We ran r²SCAN+U on Ca3Fe2W2O12 (R3m) and found that its hole effective mass mh* in the (001) plane is 1.7 m₀ and its m*h,∥c is 2.8 m₀.